a-InGaZnO₄ at a low density of 5.24 g/cm³, O atom (bonded to 2 Ga and 1 Zn; 2.88 Å from the defect) at interstitial H (charge +1; as a hydroxyl; nearest metals Ga at 2.5 Å, Ga at 2.6 Å, Zn at 2.6 Å, In at 2.7 Å and Ga at 2.9 Å); HSE06 on r²SCAN geometries (remark: such values missed their lab check; a learned potential made the glass); ¹⁷O NMR quadrupolar coupling parameter C_Q: 6.12 MHz